GaCl2 (Pnna)
functional: r²SCANh, of the electrons alone, at long wavelengths
double refraction: 0.079
index of refraction: 1.775

pyroxene-type FeGeO3
functional: r²SCAN+U with the gap of HSE06, with independent particles
film k at 193 nm: 0.50
thin-film refractive index (n) at λ = 193 nm: 2.14

SrAl(BO3)F2 (P-62c)
functional: r2SCAN meta-GGA
calculated band-gap energy: 7.1 eV

Ta4Nb4Re (I4/mmm)
functional: the Boltzmann equation for a metal (r²SCAN, scaled by Ziman's formula, with PBEsol's spin-orbit correction)
r2SCAN Ziman electron-phonon resistivity at 77 K, SOC-corrected where applicable: 4.63 μΩ·cm